formula	symmetry	case	theory	remark	result
(10-10) trigonal MgCd<sub>2</sub>Zn<sub>3</sub>S<sub>6</sub> surface	P31m	11.7 Å thin film	MGGAC	-	electron affinity 3.5 eV
(100) tetragonal MgY<sub>2</sub>Cu<sub>2</sub> surface	P4/mbm	11.4 Å thin film	GGA-PBEsol	doubtful	density of states within about 0.2 eV of the Fermi level 0.832 states/eV per atom
(11-20) rhombohedral Hf<sub>3</sub>N<sub>4</sub> surface	R-3m	6.8 Å thin film	r²SCAN+D3(BJ)	-	surface energy 2.6 J/m²
CdIn2SnO6	R3	Pb substituting for In (site 1 of 2), 1 in 6	GGA-PBEsol	-	computed widest gap near the Fermi level 0.347 eV; computed gap between filled and empty levels 0.000 eV
orthorhombic BaMgY<sub>2</sub>O<sub>5</sub>	Immm	-	GGA-PBEsol	-	formation energy -3.3 eV per atom
orthorhombic Tl<sub>2</sub>SnTe<sub>5</sub>	Fmmm	-	GGA-PBEsol	-	computed gap between filled and empty levels 0.000 eV
FeIr5	P4/mmm	Al substituting for Fe, 1 in 8	r²SCAN	-	density of states within about 0.4 eV of the Fermi level 0.829 states/eV per atom; spin polarisation near the Fermi level -0.25 %; net spin moment of the cell 3.673 μB; largest spin moment on one atom 3.073 μB
1:2 ordered perovskite Ba<sub>3</sub>MgTa<sub>2</sub>O<sub>9</sub>	-	Hf dopant on a Ta site (HfTa), 1 out of 6	r²SCAN	-	net spin moment of the cell 1 μB; largest spin moment on one atom 0.129 μB
GaPSSe3	P1	Cl substituting for S, 1 in 6	GGA-PBEsol	-	net spin moment of the cell 1 μB; largest spin moment on one atom 0.203 μB
body-centered cubic Au	-	substitutional Co atom (CoAu), 1 out of 32	PBEsol+DMFT	-	largest lasting moment of a d shell in the paramagnet 1.869 μB; largest instantaneous moment of a d shell 1.970 μB
In2Se2S3	C2/m	-	HSE06+D3(BJ)	-	computed band gap 1.4 eV
Y2Pd2In	P4/mbm	-	LDA	doubtful	density of states within about 0.2 eV of the Fermi level 0.494 states/eV per atom
Mg3MnN3	Cmcm	C substituting for N (6-fold site), 1 in 12	HSE	-	computed widest gap near the Fermi level 1.395 eV; computed gap between filled and empty levels 1.395 eV; net spin moment of the cell 1 μB; largest spin moment on one atom 1.847 μB
(100) tetragonal HfTaAu surface	P4/nmm	10.3 Å thin film	optB88-vdW	-	density of states within about 0.2 eV of the Fermi level 0.852 states/eV per atom
monoclinic Rb<sub>3</sub>KAu<sub>2</sub>Sb<sub>2</sub>	Pm	Na dopant on a Rb site (NaRb) (site 1 of 3), 1 out of 12	optB88-vdW	-	computed widest gap near the Fermi level 0.980 eV; computed gap between filled and empty levels 0.980 eV
(001) orthorhombic Ti<sub>4</sub>NiAl<sub>7</sub> surface	Immm	12.0 Å thin film	GGA-PBEsol	-	surface energy 1.9 J/m²
olivine CoPO<sub>4</sub>	-	Ni dopant on a Co site (NiCo), doped with 12.5% nickel	r²SCAN	not the ground state; doubtful: two programs disagree under PBEsol	net spin moment of the cell 29 μB
tetragonal MnFe<sub>8</sub>Co<sub>3</sub>Ni<sub>4</sub>	P4mm	Ge dopant on a Ni site (GeNi) (site 4 of 4), doped with 12.5% germanium	GGA-PBEsol	doubtful	lattice constant a 2.468 Å; lattice constant c 28.13 Å; mean distance from the doped site to its 12 nearest neighbours 2.520 Å; change in volume per atom 0.556 %
tetragonal Hf<sub>2</sub>TiTaN	P4/mmm	-	r²SCAN	-	density of states within about 0.4 eV of the Fermi level 0.639 states/eV per atom
HfTa<sub>2</sub>TiSe<sub>8</sub>	-	sheet	GGA-PBEsol	-	work function 5.1 eV
tetragonal Sr<sub>4</sub>Fe<sub>3</sub>IrSi<sub>4</sub>	P-4m2	neutral Fe-site vacancy (VFe) (site 3 of 3), 24-atom simulation cell	GGA-PBEsol	-	density of states within about 0.4 eV of the Fermi level 0.821 states/eV per atom
(110) cubic ZrAuIn surface	F-43m	15.9 Å thin film	r²SCAN	-	surface energy 1.8 J/m²
(100) tetragonal W<sub>3</sub>Si<sub>4</sub> surface	I4/mmm	7.9 Å thin film	r²SCAN	-	surface energy 3.0 J/m²
orthorhombic Cs<sub>4</sub>CdFeF<sub>8</sub>	Cmmm	-	PET-OMat-S+D3(BJ) (machine-learned potential)	-	volume 21 Å³ per atom